Calculated properties

An O atom (bonded to 1 In, 1 Ga and 2 Zn; 2.62 Å from the defect) at an O vacancy holding one H (charge -1; as H on metal; the missing O was bonded to 1 In, 1 Ga and 2 Zn; nearest metals Ga at 1.8 Å, Zn at 1.8 Å, In at 2.4 Å, Zn at 2.4 Å and Ga at 2.6 Å) in a-InGaZnO (In:Ga:Zn = 3:2:1) was studied in DFT-r2SCAN (remark: such values missed their lab check; a learned potential made the glass; it may ionize in a larger cell; metals trap two of the electrons, and in HSE06 such forms are almost never as stable as charge +1), where its C_Q(¹⁷O) equals 1.75 MHz and its asymmetry η$_Q$ of the quadrupole coupling tensor equals 0.60.